DFT results

- TlPb2LaS4 [P2/m]: r2SCAN+rVV10 distance to the next valence band 1.74 eV
- MgIrZnSi [P-3m1]: r²SCAN unscreened plasma energy of free electrons 5.35 eV, least unscreened plasma energy over polarisations 0.89 eV, lowest plasmon 17.83 eV, sunlight absorbed by an opaque piece 50 %, daylight through a 10 nm film 38 %, width of hyperbolic range 0.35 eV
- ScTi2AlN [P4/mmm]: r²SCAN interband ε2 (0.5 eV) 22, interband ε2 (0.75 eV) 23, interband ε2 (1 eV) 18, interband ε2 (1.25 eV) 16, interband ε2 (1.5 eV) 13, interband ε2 (2 eV) 20
- SrCoGe2O6 [C2/c]: r2SCAN+U gap slope with pressure -1.0 meV/GPa, calculated gap slope with log volume 0.10 eV, calculated least direct gap slope with log volume 0.15 eV, log moment slope with log volume 0.01, hydrostatic bulk modulus 108 GPa
- CaNiAs2 [No. 129]: r²SCAN reflectance (450 nm) 47 %, reflectance (550 nm) 55 %, reflectance (633 nm) 64 %, reflectance (650 nm) 66 %
- BaLa2Ru [No. 160]: r²SCAN wavelength (dip in reflectance) 670 nm, reflectance (dip in reflectance) 50 %
- Ti2VS6 [No. 2]: r2SCAN+rVV10 states at the Fermi level per eV per atom of its element (Ti 3d) 0.087, states at the Fermi level per eV per atom of its element (V 3d) 0.58, states at the Fermi level per eV per atom of its element (S 3p) 0.043
- C10H14N2O4 [No. 2]: r2SCAN+rVV10 shifted to the HSE06 gap refractive index at 589 nm (at 40° from a) 1.64, refractive index at 589 nm (nearly perpendicular to the ab plane) 1.78, refractive index at 589 nm (at 33° from b) 2.77
- Fr3NpCl6 [No. 12]: r2SCAN+rVV10 distance to the next valence band of its spin 0.13 eV
- CrSn(SO4)2 [No. 12]: r2SCAN+U elastic constant (C46) 2.5 GPa
- HfMnZn4 [No. 216]: r²SCAN plasma frequency 2.24 eV, rms Fermi velocity 2.84 ×10⁵ m/s, resistivity times mean free path 30.7 ×10⁻¹⁶ Ω m²
- BaAg4Ge [No. 63]: r²SCAN mean Bader basin volume (Ba) 27.9 Å³, mean Bader basin volume (Ag) 22.7 Å³, mean Bader basin volume (Ge) 24.3 Å³
- ZnTiAs2O6 [No. 8]: r²SCAN shear modulus 26.9 GPa, Young's modulus 71.7 GPa, Poisson ratio 0.33, density 4.37 g/cm³, hydrostatic bulk modulus 55.1 GPa, universal anisotropy index 3.2
- BaNi2Sb2 [No. 139]: r²SCAN interband ε2 (3 eV) 7.7, interband ε2 (5 eV) 7.0
- Zn7Al3 [No. 12]: r²SCAN shear modulus 19.5 GPa, Young's modulus 54.5 GPa, Poisson ratio 0.40, density 5.98 g/cm³, hydrostatic bulk modulus 88.0 GPa, universal anisotropy index 8.1
- ordered ScMg1.5Zn1.5 [No. 6]: r²SCAN states at the Fermi level per eV per atom of its element (Sc 3d) 1.02, states at the Fermi level per eV per atom of its element (Zn 3d) 0.008